Computed values

[r2SCAN, with a core hole] PdPtBe in P4/mmm, element: Pd: site-averaged palladium 3d5/2 XPS binding energy calculated with a core hole = 336.15 eV, maximum Pd 3d5/2 BE difference between sites = 1.82 eV
[PBEsol, from the optical spectrum] SrHf3S6 in C2/m, wavelength: 633, thickness: 10: free-carrier plasma frequency ω_p = 3.69 eV
[r2SCAN] niobium oxide dichloride in Pmn21: net magnetic moment μ = 0.0 Bohr magnetons per atom
[G0W0@r2SCAN (with r2SCAN's spin-orbit coupling added)] BeGa2Se4 in I-42m: computed lowest direct G₀W₀ quasiparticle gap including SOC = 2.68 eV, smallest vertical gap minus band gap by single-shot GW including spin-orbit effects = 0.00 eV
[r2SCAN+rVV10] Y3CI4 in P21/m: enthalpy of formation = -1.3 eV per atom
[G0W0 with spin-orbit coupling] Ta2NbN3S3 in Pmmn: computed bandgap energy = 1.3 eV
[r2SCAN+rVV10] Pb2HfS4 in Cmce: wavenumber of the softest optical phonon = -88 1/cm, highest Γ-point phonon frequency including LO–TO splitting = 431 1/cm
[r2SCAN+rVV10] Cs2Nb2Se5S in P21: volume per atom = 30 Å³ per atom
[PBEsol] Sc4Pd3Pt in Im-3m: net magnetic moment μ = 0.0 Bohr magnetons per atom
[r2SCAN+rVV10] Tl2GeI4 in Pbca: net magnetic moment μ = 0.0 Bohr magnetons per atom
[r2SCAN] Pb2SbTe in R-3m: theoretical density = 8.33 g/cc, E_hull (compound itself excluded from the hull) = 104 meV/atom, E_coh per atom = 2.79 eV per atom, DOS at the Fermi level = 0.82 per eV per atom
[r2SCAN] Sc3PdC4 in Immm: solar absorptance α_s (flat surface) = 52 %, plasmonic quality factor −ε_1/ε_2 at 633 nm = 0.17, reflectance R at λ = 633 nm = 47 %, VLT of a 10 nm film = 43 %
[r2SCAN] CsPtAg in P-6m2: theoretical density = 7.62 g/cc, E_hull (compound itself excluded from the hull) = 301 meV/atom, E_coh per atom = 2.93 eV per atom
[r2SCAN] NbSb in P63/mmc: volume per atom = 21 Å³ per atom
[HSE06] BaPdO2 in Cmcm: computed bandgap energy = 2.3 eV
[r2SCAN] CsSmHf2O6 in Pmc21: enthalpy of formation = -3.4 eV per atom
[HSE06] GaSiS in P-3m1: volume per atom = 23 Å³ per atom
[r2SCAN+rVV10] Sc2Nb2C3 in R-3m: net magnetic moment μ = 0.0 Bohr magnetons per atom
[r2SCAN] SrCd2O3 in R3m: volume per atom = 16 Å³ per atom
[r2SCAN+rVV10] KIrAs in P4/nmm: enthalpy of formation = -0.4 eV per atom
[HSE06] GaPN2 in Cc: net magnetic moment μ = 0.0 Bohr magnetons per atom
[DD-r2SCANH with spin-orbit coupling] strontium orthoborate in R-3c: computed bandgap energy = 8.2 eV
[r2SCAN] tin tungstate in C2/c: hole effective mass in the heaviest direction = 2.39 m0, VB1–VB2 splitting at the VBM = 1.18 eV, smallest splitting between the lowest and next conduction bands near the conduction band minimum = 0.10 eV, minimum splitting between the top two valence bands near the VBM = 0.68 eV
[r2SCAN+rVV10] Sr3H3I2Br in Pmm2: net magnetic moment μ = 0.0 Bohr magnetons per atom